Mo(110) (clean surface), full inhibitor layer of (dimethylamino)trimethylsilane (bound by SiMe3(NMe2) → SiC5H14N* + ½ H2), 1.54 nm² supercell, coverage of 2.0 molecules/nm²
functional: r²SCAN+rVV10
mean length of the C-Mo bonds to the surface: 2.36 Å
mean length of the N-Mo bonds to the surface: 2.44 Å
mean Bader charge of a molecule's largest adsorbed fragment: -0.69 e
change in the cell's dipole moment from the uninhibited surface (positive if its positive end points outward): 1.62 e Å